Q: What does RPBE//rev-vdW-DF2 give for H2 adsorbed on the Mo(321) surface precovered with 5.4 × 10^14 SiCl/cm² (1.11 nm² cell) (remark: the same calculation in rev-vdW-DF2 missed its lab check on clean surfaces; an adsorbed state may be short-lived; it may split as it lands; the layer is metastable)?
A: The binding energy to the surface (negative if bound) is -0.11 eV and the shift in adsorption energy vs. the clean surface (positive if weaker) is 0.16 eV.

Q: What does r2SCAN give for N_O in alpha-Al2O3 (in its lowest form at each charge) (remark: the spin is unsure; not checked against measurements)?
A: The relaxation volume ΔV_rel of the +1 charge state, Fermi energy at the valence band edge is 3.9 Å³, the ΔV_rel (q = +1, EF = EC) is 11.8 Å³, the dE_f/dε_∥ ((001) biaxial strain, tension positive, charge state +1, EF = E_VBM) is -72 meV/%, the dE_f/dε for uniaxial stress ∥ [100] (ε > 0 in tension, q = +1, EF = E_VBM, min. over orientations) is -47 meV/% and the maximum strain derivative of the defect formation energy over orientations, uniaxial tension along [100], charge state +1, Fermi level at the VBM is -8 meV/%.

Q: What does DLPNO-CCSD(T)/CBS//B3LYP-D4 plus ωB97M-V/SMD solvation give for the Si-C hydrolysis step in acidic wet etching of low-k OSG (modeled by the SiF3-CH3 cluster) with aqueous H3O⁺ (3 further explicit waters, etchant at 1 mol/L, associative path) (remark: this method missed its lab check; probably too high, as the hydronium must stay beside the bond)?
A: The Gibbs energy of the fourth transition state relative to the separated reactants (Si-O forms, Si-C breaks and 3 H transfers, 25 °C) is 198.6 kJ/mol and the G(product complex) − G(separated reactants) at 25 °C is -28.4 kJ mol⁻¹.

Task: estimate the harmonic transition-state theory on rev-vdW-DF2 result for dissociation of adsorbed AlClF2 into AlF2* and Cl* on Al-terminated RuAl(100) (remark: this method missed its lab check on barriers).
Answer: lg(k_fwd/s⁻¹) at 200 °C 4.1, lg(k_fwd/s⁻¹) at 300 °C 5.7, lg(k_fwd/s⁻¹) at 400 °C 6.8, log10 of the backward rate constant in site⁻¹ s⁻¹ at 300 °C and unit coverages 9.6 and log10 of the reaction probability per gas-surface collision at 300 °C 0.0